DFT results

With AM05, we obtain for Al$_4$ZnY in F-43m (on the lattice of YMgAl4) a DOS near E$_F$ (about ±0.2 eV) of 0.691 states/eV per atom.